First-principles data

AuRh7 in Fm-3m was studied in BLYP, where its calculated energy band gap equals 0.00 eV.